Computed values

Compound	Symmetry	System	Functional	Remark	Result	lab value
ordered Ga1.5Al0.5O3	No. 8	uniaxial [010] strain of +2%, laterally clamped	DFT-PBEsol	doubtful	directionally averaged hole effective mass (harmonic mean) 4.956 mₑ	-
Li2BiSbO6	No. 146	+1.6% (0001) biaxial strain, out-of-plane dimension fixed	DFT (LDA)	doubtful	directionally averaged hole effective mass (harmonic mean) 3.219 mₑ	-
ordered MoS1.5Se0.5	No. 156	+3% (0001) biaxial strain, out-of-plane dimension fixed	DFT (LDA)	doubtful: the gap is so narrow that the bands may be inverted	directionally averaged hole effective mass (harmonic mean) 0.653 mₑ	-
MgSn5O6	No. 99	-	rSCAN	-	directionally averaged hole effective mass (harmonic mean) 1.198 mₑ	-
ZnCdSi2O6	Cm	-	DFT-PBEsol	doubtful	directionally averaged hole effective mass (harmonic mean) 0.875 mₑ	-
ordered NaTa0.5Nb0.5O3	No. 148	uniaxial [0001] strain of -3%, laterally clamped	DFT (LDA)	doubtful	directionally averaged hole effective mass (harmonic mean) 4.427 mₑ	-
CdP2 (cadmium diphosphide)	No. 14	-	DFT-PBE	-	directionally averaged hole effective mass (harmonic mean) 0.328 mₑ	-
Y2LuScO6	No. 187	-	SCAN	-	directionally averaged hole effective mass (harmonic mean) 1.123 mₑ	-
GeSi5C6	No. 156	-	GFN1-xTB (tight binding)	-	directionally averaged hole effective mass (harmonic mean) 0.939 mₑ	-
LiAsO2 (lithium metaarsenite)	No. 99	-	DFT (r2SCAN)	-	directionally averaged hole effective mass (harmonic mean) 1.255 mₑ	-
cubic PbTiO3	Pm-3m	-	DFT-PBEsol	-	directionally averaged hole effective mass (harmonic mean) 0.414 mₑ; Voigt–Reuss–Hill shear modulus 98.88 GPa; polycrystalline Young's modulus (Hill) 252.8 GPa; c11 318.2 GPa; c12 125.9 GPa	C11 = 234 GPa (cubic paraelectric, 783 K); PbTiO3 (P4mm): Young's modulus = 81 GPa (298 K)
LaBiSc2O6	No. 164	keeping the LaYSc2O6 lattice	DFT-PBEsol	-	directionally averaged hole effective mass (harmonic mean) 1.477 mₑ	-